DFT results

According to r2SCAN on r2SCAN+rVV10 geometries, a surface Ir atom (bonded to 9 Ir, and to Cl and Zr of the adsorbate; 0.1 Å above the adsorbate-free surface's top heavy atom) beside intact adsorbed ZrCl4 on clean Ir(111) surface (at a coverage of 0.98/nm²) has a Bader atomic charge q(Ir) in the electronic ground state of -0.02 e and a Bader charge of Ir with the core hole (hole charge included) of -0.16 e.